{"compound": "SrY₄S₅", "space_group": "R3̄m", "system": "on the lattice of SrY4Se5", "method": "r2SCAN", "remark": "doubtful: the k-mesh, or the interpolation on it, may be too coarse", "electronic DOS in a window of about ±0.2 eV centered on the Fermi energy [states/eV per atom]": 0.355}
{"compound": "Re₂GaC", "space_group": "P6₃/mmc", "method": "TASK", "electronic DOS in a window of about ±0.2 eV centered on the Fermi energy [states/eV per atom]": 0.710}
{"compound": "V₂FeNi₃", "space_group": "P4/mmm", "method": "LDA+SOC", "electronic DOS in a window of about ±0.2 eV centered on the Fermi energy [states/eV per atom]": 0.904, "maximum atom-resolved spin moment [μ_B]": 2.264, "largest orbital moment magnitude on any atom [μ_B]": 0.052}
{"compound": "In2Ga2SbTe3", "space_group": "Imm2", "system": "on the lattice of Al2In2SbTe3", "method": "r2SCAN", "electronic DOS in a window of about ±0.2 eV centered on the Fermi energy [states/eV per atom]": 0.319}
{"compound": "LuZrFeGe₂", "space_group": "C2/m", "system": "on the lattice of ScZrFeGe2", "method": "r2SCAN", "electronic DOS in a window of about ±0.2 eV centered on the Fermi energy [states/eV per atom]": 0.612}
{"compound": "Sc₄RhCo₂Mg", "space_group": "R3̄m", "system": "on the lattice of Sc4RhCo2Zn", "method": "PBEsol", "electronic DOS in a window of about ±0.2 eV centered on the Fermi energy [states/eV per atom]": 0.447}
{"compound": "Y₄PtAl₃", "space_group": "Pmm2", "system": "-3% biaxial strain in the (010) plane", "method": "TM", "electronic DOS in a window of about ±0.2 eV centered on the Fermi energy [states/eV per atom]": 0.812}
{"compound": "Ta7Mo", "space_group": "I4/mmm", "system": "+0.5% biaxial strain in the (001) plane", "method": "PBEsol", "electronic DOS in a window of about ±0.2 eV centered on the Fermi energy [states/eV per atom]": 1.186, "strain energy per atom [meV/atom]": 0.830, "average of the two in-plane principal stresses (tension taken as positive) [GPa]": 1.400}
{"compound": "L12 AgCu₃", "system": "on the lattice of PdCu3", "method": "optB86b-vdW", "remark": "doubtful: the k-mesh, or the interpolation on it, may be too coarse", "electronic DOS in a window of about ±0.2 eV centered on the Fermi energy [states/eV per atom]": 0.328, "⟨vF⟩ [10⁵ m/s]": 8.974}
{"compound": "BaLuCuFeO₅", "space_group": "P4mm", "method": "r2SCAN", "remark": "not the ground state", "electronic DOS in a window of about ±0.2 eV centered on the Fermi energy [states/eV per atom]": 0.111, "spin polarisation near the Fermi level [%]": 32.26, "maximum atom-resolved spin moment [μ_B]": 3.992}
{"compound": "MgZrCo₂", "space_group": "Fm3̄m", "system": "+4.5% biaxial strain in the (110) plane", "method": "OFR2", "electronic DOS in a window of about ±0.2 eV centered on the Fermi energy [states/eV per atom]": 0.425, "⟨vF⟩ [10⁵ m/s]": 3.110}
{"compound": "TaCo₆Cu", "space_group": "P4/mmm", "method": "r2SCAN", "electronic DOS in a window of about ±0.2 eV centered on the Fermi energy [states/eV per atom]": 0.681, "spin polarisation near the Fermi level [%]": -85.56, "maximum atom-resolved spin moment [μ_B]": 1.819}
{"compound": "BaSn", "space_group": "P63/mmc", "method": "mBEEF", "remark": "doubtful", "electronic DOS in a window of about ±0.2 eV centered on the Fermi energy [states/eV per atom]": 0.936, "⟨vF⟩ [10⁵ m/s]": 4.354}
{"compound": "ScHgIn₂", "space_group": "P4/mmm", "method": "vdW-DF", "electronic DOS in a window of about ±0.2 eV centered on the Fermi energy [states/eV per atom]": 0.385, "⟨vF⟩ [10⁵ m/s]": 7.349}
{"compound": "CoTiVO₄", "space_group": "Cm", "method": "EV93", "electronic DOS in a window of about ±0.2 eV centered on the Fermi energy [states/eV per atom]": 0.386, "maximum atom-resolved spin moment [μ_B]": 2.351}
{"compound": "ScNbMnFe", "space_group": "P4₂/mmc", "system": "+1.5% biaxial strain in the (001) plane", "method": "AM05", "electronic DOS in a window of about ±0.2 eV centered on the Fermi energy [states/eV per atom]": 0.966, "spin polarisation near the Fermi level [%]": -44.94, "maximum atom-resolved spin moment [μ_B]": 0.464, "strain energy per atom [meV/atom]": 6.525, "average of the two in-plane principal stresses (tension taken as positive) [GPa]": 4.988}
{"compound": "ScGe₂", "space_group": "C2/m", "method": "HSE06", "electronic DOS in a window of about ±0.2 eV centered on the Fermi energy [states/eV per atom]": 0.234}
{"compound": "A15 Nb₃Pt", "space_group": "Pm3̄n", "system": "-3% biaxial strain in the (110) plane, other dimensions held", "method": "r2SCAN+SOC", "electronic DOS in a window of about ±0.2 eV centered on the Fermi energy [states/eV per atom]": 1.117, "strain energy per atom [meV/atom]": 50.87, "average of the two in-plane principal stresses (tension taken as positive) [GPa]": -17.06}
{"compound": "Ta₂Rh₃", "space_group": "I4/mmm", "method": "LDA+SOC", "electronic DOS in a window of about ±0.2 eV centered on the Fermi energy [states/eV per atom]": 0.667}
{"compound": "PtPd2Al", "space_group": "Fmmm", "system": "+2% uniaxial strain along [100]", "method": "HSE06", "electronic DOS in a window of about ±0.2 eV centered on the Fermi energy [states/eV per atom]": 0.333}
{"compound": "NbPt3", "space_group": "Pmmn", "system": "+0.5% biaxial strain in the (100) plane", "method": "TM", "electronic DOS in a window of about ±0.2 eV centered on the Fermi energy [states/eV per atom]": 0.603}
{"compound": "Si₄CSn₃", "space_group": "R3m", "system": "at 2 GPa", "method": "MS1", "electronic DOS in a window of about ±0.2 eV centered on the Fermi energy [states/eV per atom]": 0.106}
{"compound": "Ti₃MoAl₂", "space_group": "P3̄m1", "system": "+1.5% uniaxial strain along [0001]", "method": "LDA", "remark": "doubtful: the average over energy may be far from the value at the Fermi level itself, and can even change the other way", "electronic DOS in a window of about ±0.2 eV centered on the Fermi energy [states/eV per atom]": 0.495}
{"compound": "Fe2WCSn", "space_group": "P4/mmm", "system": "on the lattice of Fe2CrCSn", "method": "HSE06", "electronic DOS in a window of about ±0.2 eV centered on the Fermi energy [states/eV per atom]": 0.269, "spin polarisation near the Fermi level [%]": -65.89, "polycrystalline shear modulus in the Voigt-Reuss-Hill approximation [GPa]": 88.39, "aggregate Young's modulus Y (VRH) [GPa]": 215.7, "C11 [GPa]": 256.8, "C12 [GPa]": 78.94}